First-principles data

| Crystal | System | Functional | Remark | Mean initial-state 1s binding energy of the 21 In atoms bound to 5 O minus that of all In atoms [eV] | Mean initial-state 1s binding energy of the 19 In atoms bound to 6 O minus that of all In atoms [eV] |
|---|---|---|---|---|---|
| amorphous phase of In-Ga-Zn-O with 3:1:1 cation stoichiometry | 42 In atoms, defect-free quenched configuration #8 | r2SCAN meta-GGA | not checked against measurements; a learned potential made the glass | 0.06 | -0.07 |